formula  space group  functional  result
orthorhombic Y4B  Cmcm  DFT-r2SCAN  magnetization M 0.39 μB/atom
ScMoO4F  C2/c  DFT-HSE06  formation energy -2.84 eV per atom
Fe2Ga2Te5  R-3m  DFT-r2SCAN  maximum atomic magnetic moment μ_max 3.30 μ_B; net magnetization 0.00 T; magnitude of the spin polarization at the Fermi level 0.00 %; FM stabilisation energy against the most favourable competing order -102.1 meV per magnetic atom
orthorhombic CuAsTe  Pnma  DFT-HSE06  volume per atom 25.0 Å³ per atom